Calculated properties

formula; case; theory; remark; mean ICOHP of the intact Si–C back bonds before modification, for surface Si bonded to 1 F of the added atoms [eV]; avg. ICOHP (Si–C back bonds, intact), after modification, surface Si bound to 1 added F [eV]
4H-SiC(11-20) + 3.7 HF/nm² (adsorbed on the bare surface); A = 1.07 nm² per surface cell; r2SCAN+rVV10; from a provisional projection; -8.46; -7.55